DFT results

Q: What does r²SCAN+U give for a (01-12) slab of BaNi<sub>3</sub>V<sub>2</sub>O<sub>8</sub>(OH)<sub>2</sub> (space group R-3m) (outermost layer H, subsurface half a layer of Ni and O, from the bulk band edges)?
A: The electron affinity is 2.76 eV.

Task: estimate the r2SCAN meta-GGA result for the (10-1) surface of Mg4Ag2In5 (space group P2/m) (ending in In over Mg).
Answer: WF 4.25 eV

Q: What does r²SCAN+U give for a (110) slab of Mg<sub>2</sub>NiTa<sub>2</sub>O<sub>8</sub> (space group C2/c) (outermost layer O, subsurface O)?
A: The occupied surface-state energy relative to the VBM is 0.19 eV, the energy separation of unfilled surface states below the conduction-band bottom is 0.47 eV and the half the trace of the surface stress tensor (tensile positive) is 0.3 N/m.

Q: What does r²SCAN with HSE06 band edges give for substitutional vanadium on the lithium site in α-dilithium oxide?
A: The unpaired electron count at charge +4 is 0.00, the unpaired electron count at charge +3 is 1, the unpaired electron count at charge +2 is 2, the unpaired electron count at charge +1 is 3, the unpaired electron count at charge 0 is 4 and the unpaired electron count at charge -1 is 5.

Q: What does r2SCAN meta-GGA give for a (100) slab of SrNbO<sub>3</sub> (space group Pnma) (outermost layer O, subsurface SrNbO)?
A: The half the trace of the surface stress tensor (tensile positive) is 0.9 N/m.

Q: What does r2SCAN meta-GGA give for a (013) slab of SrLa<sub>3</sub>O<sub>4</sub>Se<sub>3</sub> (space group Amm2) (outermost layer 2 O, subsurface Se and, on the other side, outermost layer 2 O, subsurface 2 Se)?
A: The mean specific surface energy is 0.59 J/m2 and the average of the principal surface stresses (mean of both faces, tension positive) is 0.9 N/m.

Q: What does r2SCAN meta-GGA give for a (001) slab of Pd<sub>8</sub>In<sub>2</sub>Se (space group P4/mmm) (outermost layer half a layer of Se, subsurface 2 Pd)?
A: The half the trace of the surface stress tensor (tensile positive) is 1.2 N/m.

Task: estimate the HSE06 hybrid DFT result for the N<sub>Te</sub> defect in zinc-blende cadmium(II) telluride (space group F-43m).
Answer: acceptor ionization energy (0/-1) 0.07 eV and E<sub>CBM</sub> - E(0/-1) 1.50 eV
Measurements on CdTe (F-43m) find a defect level above the valence band of 56 meV (for N, acceptor, Te site, photoluminescence) and a defect level above the valence band of 57 meV (for N, acceptor, Te site, hole concentration 2.75e17 cm-3, C-V and photoluminescence).

Q: What does r²SCAN with HSE06 band edges give for the Va<sub>O</sub> defect in brannerite-type zinc metavanadate (space group C2/m) (atomic position 4i: 0.31, 0, 0.43) (remark: further charges may be stable)?
A: The unpaired electron count at charge +2 is 0.00 and the unpaired electron count at charge +1 is 1.

Q: What does r²SCAN with HSE06 band edges give for Cr on V's site in tetragonal scheelite BiVO4 (space group I41/a)?
A: The acceptor ionization energy (0/-1) is 2.02 eV and the E<sub>CBM</sub> - E(0/-1) is 1.27 eV.

Task: estimate the HSE06 hybrid DFT result for a (101) slab of GaAl<sub>3</sub>O<sub>6</sub> (space group P-1) (outermost layer GaAl, subsurface 2 O, from the bulk band edges).
Answer: ionisation energy 9.05 eV

Q: What does r2SCAN meta-GGA give for a self-trapped hole in ZnGa3ON3 (space group P1) (remark: no self-trapped carrier was found)?
A: The trapping energy E<sub>trap</sub> is 0.00 eV.

Q: What does r2SCAN meta-GGA give for a (101) slab of Y<sub>2</sub>ScN<sub>3</sub> (space group Immm) (outermost layer YN, subsurface ScN)?
A: The displacement of surface yttrium atoms away from the middle of the slab is -0.01 angstrom and the displacement of surface nitrogen atoms away from the middle of the slab is -0.17 angstrom.

Q: What does r2SCAN meta-GGA give for a (111) slab of PbFCl-type NdSeF (outermost layer Nd, subsurface Se)?
A: The displacement of surface neodymium atoms away from the middle of the slab is -0.37 angstrom.

Q: What does r²SCAN+rVV10 with HSE06 band edges give for the Zn<sub>Se</sub> defect in MgZnSe<sub>2</sub> (space group P-4m2) (remark: further charges may be stable)?
A: The E(+4/+2) - E<sub>VBM</sub> is 0.17 eV, the E<sub>CBM</sub> - E(+4/+2) is 2.77 eV, the E(+2/+1) - E<sub>VBM</sub> is 1.43 eV, the E<sub>CBM</sub> - E(+2/+1) is 1.51 eV, the E(+1/0) - E<sub>VBM</sub> is 1.77 eV and the donor ionization energy (+1/0) is 1.17 eV.

Task: estimate the r²SCAN with HSE06 band edges result for the Mg<sub>Bi</sub> defect in high-temperature monoclinic bismuth orthophosphate (in the growth limit that most favours this defect) (remark: further charges may be stable).
Answer: energy of defect formation with the Fermi level at the gap centre 0.83 eV